Simulation summary

HSE06 defect energies with mass action predicts that a crystal of WS2 grown at anion share 0.85 and a temperature of 1100 °C, with niobium doping of 10^20.61 per cm³ has a log₁₀ of the hole density in cm⁻³ of 20.61 and a supersaturation (μ − μ_sat) of -0.0561 eV.

VASP (PBEsol with hybrid band edges) gives a crystal of GaAs grown at anion share 0.5 and a temperature of 500 °C, with beryllium doping of 10^18.33 per cm³ a log₁₀ of the hole density in cm⁻³ of 18.33, an E_A − E_V of 0.0202 eV, a log10 of the compensating charge concentration in cm⁻³ of 12.67 and a supersaturation (μ − μ_sat) of -0.290 eV.

HSE06 defect energies in mass action predicts that a crystal of GaSe grown at anion share 1 and a temperature of 900 °C, with cadmium doping of 10^17.2 per cm³ has a log₁₀ of the hole density in cm⁻³ of 15.90, a log10 of the solubility limit in cm⁻³ of 17.39 and a supersaturation (μ − μ_sat) of -0.0746 eV.

VASP (PBEsol) gives B-doped (10^19.25 cm⁻³) SiGe with x_Ge = 10% and a growth temperature of 800 °C a log₁₀ of the hole density in cm⁻³ of 19.25, a log10 of the solubility limit in cm⁻³ of 19.40 and a supersaturation (μ − μ_sat) of -0.0358 eV.